First-principles data

When a neutral Sc atom on Al's site in AlN(0001)-(2×2)-Al_ad, clean surface (1.00 nm² cell) is calculated with ωB97M-V//r²SCAN+rVV10 (remark: r2SCAN+rVV10 missed its lab check), the segregation energy E(threefold top-layer site) − E(atomic layer 5) is -1.72 eV and the E_seg (atomic layer 5 → 3, negative if favorable) is 0.01 eV.